According to DFT-r2SCAN, KTlReF6 [P-31c, No. 163] has an average rhenium spin moment with its induced spin polarisation included of 3 μ_B.